First-principles data

Q: What does self-consistent phonons (a learned potential corrected by r2SCAN+rVV10, on DFT's structure as the potential relaxed it when warm) give for Si2CN4 (Aea2, No. 41) (temperature: 300)?
A: The σ^A (300 K, SCPH, r2SCAN-corrected MLIP, no zero-point motion) is 0.29.